First-principles data

Within DFT (r2SCAN), ZrTi2Ni9 (R-3m) is found to have a modulus of rigidity of 95 GPa and a Young's modulus of elasticity of 247 GPa.
TbIrSi (No. 62) was studied in DFT (r2SCAN), where its modulus of rigidity equals 74 GPa and its Young's modulus of elasticity equals 190 GPa.
Within DFT (r2SCAN), Ba$_4$ZnO (No. 63) is found to have a modulus of rigidity of 6 GPa and a Young's modulus of elasticity of 15 GPa.
HfNiSi (No. 62) was studied in DFT (r2SCAN), where its modulus of rigidity equals 115 GPa and its Young's modulus of elasticity equals 286 GPa.
ordered Mg$_{0.75}$Zn$_{0.25}$S (No. 31) was studied in DFT (r2SCAN), where its modulus of rigidity equals 23 GPa and its Young's modulus of elasticity equals 62 GPa.
Fe$_4$Al$_3$Si (No. 2) was studied in DFT (r2SCAN), where its modulus of rigidity equals 59 GPa and its Young's modulus of elasticity equals 153 GPa.
Within DFT (r2SCAN), SrNi$_3$ (No. 194) is found to have a modulus of rigidity of 36 GPa and a Young's modulus of elasticity of 94 GPa.
PbY$_2$Te$_4$ (No. 10) was studied in r²SCAN+rVV10, where its modulus of rigidity equals 24 GPa and its Young's modulus of elasticity equals 59 GPa.
Ag$_2$HgO$_2$ (No. 96) was studied in DFT (r2SCAN), where its modulus of rigidity equals 14 GPa and its Young's modulus of elasticity equals 39 GPa.
Within DFT (r2SCAN), CaRu6P4 (P-6m2) is found to have a modulus of rigidity of 108 GPa and a Young's modulus of elasticity of 282 GPa.
Within r²SCAN+rVV10, pentafluorophenylsilver (AgC$_6$F$_5$) (No. 63) is found to have a modulus of rigidity of 8 GPa and a Young's modulus of elasticity of 22 GPa.
CeMnSi$_2$ (No. 63) was studied in DFT (r2SCAN), where its modulus of rigidity equals 65 GPa and its Young's modulus of elasticity equals 155 GPa.
Zn$_3$MnS$_4$ (No. 156) was studied in r²SCAN+rVV10, where its modulus of rigidity equals 29 GPa and its Young's modulus of elasticity equals 77 GPa.
Within DFT (r2SCAN), Mg2In2Te5 (C2) is found to have a modulus of rigidity of 13 GPa and a Young's modulus of elasticity of 33 GPa.
Y$_6$Te$_5$Se (No. 12) was studied in DFT (r2SCAN), where its modulus of rigidity equals 31 GPa and its Young's modulus of elasticity equals 79 GPa.
SrNi$_2$Ge (No. 194) was studied in DFT-PBEsol, where its modulus of rigidity equals 36 GPa and its Young's modulus of elasticity equals 94 GPa.
Within DFT (r2SCAN), CuMgVO$_4$ (No. 63) is found to have a modulus of rigidity of 54 GPa and a Young's modulus of elasticity of 142 GPa.
Within r²SCAN+rVV10, La$_4$Zn$_3$Bi$_8$ (No. 121) is found to have a modulus of rigidity of 30 GPa and a Young's modulus of elasticity of 76 GPa.
VNi5Cu2 (I4/mmm) was studied in DFT (r2SCAN), where its modulus of rigidity equals 90 GPa and its Young's modulus of elasticity equals 237 GPa.
Zn2SiSe4 (I-4) was studied in r²SCAN+rVV10, where its modulus of rigidity equals 29 GPa and its Young's modulus of elasticity equals 74 GPa.
Within DFT (r2SCAN), LiAlTiO4 (Imma) is found to have a modulus of rigidity of 93 GPa and a Young's modulus of elasticity of 231 GPa.
LaMgB$_3$O$_7$ (No. 67) was studied in DFT (r2SCAN), where its modulus of rigidity equals 124 GPa and its Young's modulus of elasticity equals 308 GPa.
chalcopyrite MgSnAs$_2$ (No. 122) was studied in DFT (r2SCAN), where its modulus of rigidity equals 25 GPa and its Young's modulus of elasticity equals 65 GPa.
TiTcGa (I4mm) was studied in DFT (r2SCAN), where its modulus of rigidity equals 103 GPa and its Young's modulus of elasticity equals 261 GPa.